scalar-relativistic r2SCAN run on pair of neutral As and Ba atoms in vacuum, lowest state identified, spin-unrestricted SCF finished: net number of unpaired electrons at 0.3 Å = 1, net number of unpaired electrons at 0.35 Å = 1, net number of unpaired electrons at 0.4 Å = 1, net number of unpaired electrons at 0.45 Å = 1, net number of unpaired electrons at 0.5 Å = 3, net number of unpaired electrons at 0.6 Å = 5
r2SCAN run on amorphous In-Zn mixed oxide with a molar In-to-Zn ratio of 1:3, O atom (bonded to 1 In and 3 Zn; 3.08 Å from the defect) at an O vacancy holding one H (charge +1; as H on metal; the missing O was bonded to 2 In and 2 Zn; nearest metals Zn at 1.8 Å, In at 2.2 Å, In at 2.4 Å, Zn at 2.6 Å and Zn at 3.0 Å) (remark: not checked against measurements; a learned potential made the glass; without the cell's charged background, about 0.2 eV higher per unit of positive charge; with the core hole its sign may differ) finished: initial-state O 1s binding energy relative to the average for oxygen in the defect-free film = 0.17 eV, initial-state ΔBE(O 1s) vs. the same atom without the defect = 0.19 eV